Calculated properties

We ran r²SCAN on S at the Σ11 (113)[1-10] symmetric tilt grain boundary of fcc Ir (most stable site, one solute atom per 0.86 nm²) and found that its distance from the S solute to the nearest Ir atom is 2.31 angstrom, its net Bader charge of the S solute is -0.24 e and its Voronoi volume of the S solute is 14.8 Å3.